DFT results

## bare TiC(100), reaction Hf(NMe2)4 → C8H23HfN4* + H* (by C-H scission; Hf(NMe2)4 = tetrakis(dimethylamido)hafnium) at a full inhibitor layer of butanethiol (bound by BuSH → C4H9S* + H*; 2.5 per nm²), 1.21 nm² cell
rev-vdW-DF2//r2SCAN+rVV10 results
remark: not checked against measurements
ΔE_rxn (separated reactants → adsorbed products): 0.19 eV

## disordered RuO2 layer on Ru(0001), with 3.8 OH per nm² (a model of ruthenium's native oxide), reaction Hf(NEtMe)4 → C12H31HfN4* + H* (by C-H scission; Hf(NEtMe)4 = tetrakis(ethylmethylamido)hafnium), 1.57 nm² cell
optB88-vdW//r2SCAN+rVV10 results
remark: not checked against measurements; its electronic state is in doubt; one patch of a glass that a learned potential made
ΔE_rxn (separated reactants → adsorbed products): -2.67 eV

## Ru(0001), with a full layer of H in fcc hollows, reaction Ru(dmbd)(CO)3 → Ru(dmbd)(CO)2* + CO* (Ru(dmbd)(CO)3 = tricarbonyl(2,3-dimethylbutadiene)ruthenium), 1.01 nm² cell
r2SCAN+rVV10 results
remark: not checked against measurements
ΔE_rxn (separated reactants → adsorbed products): -0.42 eV

## W(110), with half a layer of O in threefold hollows (2×1), reaction Hf(NMe2)4 → C8H23HfN4* + H* (by C-H scission, on the surface's metal atoms; Hf(NMe2)4 = tetrakis(dimethylamido)hafnium) at a full inhibitor layer of aniline (bound by aniline → C6H6N* + ½ H2; 3.5 per nm²), 1.70 nm² cell
optB88-vdW//r2SCAN+rVV10 results
remark: not checked against measurements; a product has no bond to the surface, and might desorb
ΔE_rxn (separated reactants → adsorbed products): -0.20 eV

## amorphous MoO3 slab with a surface OH density of 4.1 per nm², modeling the native oxide on molybdenum, reaction O-H* + MoO2Cl2 → O-MoO2Cl* + HCl at a full inhibitor layer of ethanol (bound by EtOH + OH* → C2H5O* + H2O; 3.4 per nm²), less one molecule per cell,, simulation cell cross-section 1.46 nm²
HSE06-D3(BJ)//r2SCAN+rVV10 results
remark: not checked against measurements; one patch of a glass that a learned potential made
ΔE_rxn (separated reactants → adsorbed products): -0.31 eV

## bare TiN(100), reaction [C2H5S]* + MoCl5 → Cl* + [C2H5S]MoCl4* at a full inhibitor layer of ethanethiol (bound by EtSH → C2H5S* + ½ H2; 5.0 per nm²), 1.78 nm² cell
r2SCAN+rVV10 results
remark: not checked against measurements; other bonds change too
net reaction energy with reactants and products at infinite separation: -0.27 eV

## a-HfO2 with an OH site density of 6.7 sites/nm², reaction [C4H9S]* + Y(MeCp)3 → MeCp* + [C4H9S]Y(MeCp)2 (Y(MeCp)3 = tris(methylcyclopentadienyl)yttrium) at a full inhibitor layer of butanethiol (bound by BuSH + OH* → C4H9S* + H2O; 3.3 per nm²), simulation cell cross-section 1.19 nm²
r2SCAN+rVV10 results
remark: not checked against measurements; in the adsorbed product the ligand only bridges to the surface; one patch of a glass that a learned potential made
ΔE_rxn (separated reactants → adsorbed products): -0.36 eV

## bare copper(111), reaction CCTBA → Co2(CO)5(C6H10)* + CO* (CCTBA = dicobalt hexacarbonyl tert-butylacetylene) at a full inhibitor layer of aniline (bound by aniline → C6H6N* + ½ H2; 5.4 per nm²), simulation cell cross-section 1.48 nm²
rev-vdW-DF2//r2SCAN+rVV10 results
remark: not checked against measurements; a product has no bond to the surface, and might desorb; a surface atom is drawn up, over an unknown barrier
ΔE_rxn (separated reactants → adsorbed products): 1.20 eV